Computed values

hydroxylated α-cristobalite SiO2(101) with 4.9 single silanols per nm², reaction O-H* + SiMe(OMe)3 → O-SiMe(OMe)2* + MeOH (first ligand exchange), 1.63 nm² cell
functional: RPBE//r2SCAN+rVV10
remark: r2SCAN+rVV10 missed its lab check on barriers; a higher saddle may lie on the way
ΔE‡ (from the adsorbed state): 1.59 eV
saddle-point energy relative to the separated reactants: 1.61 eV
reverse barrier from the adsorbed products: 1.76 eV

Si(100) 2×1 with both atoms of every dimer bearing one F, etch step (*Si)GeF3 + *Si-F → *Si + *Si + GeF4(g) (GeF4 leaving, with a neighbour's F; once the site has reacted with 2 F2; Ge in place of the reacting Si atom), 1.18 nm² cell
functional: HSE06-D3(BJ)//r2SCAN+rVV10 with a ωB97M-V cluster correction
remark: r2SCAN+rVV10 missed its lab check on barriers
activation barrier: 2.75 eV
reverse barrier from the adsorbed products: 0.56 eV
max_(i<j) (E_j − E_i) along the reaction path, including desorption: 2.75 eV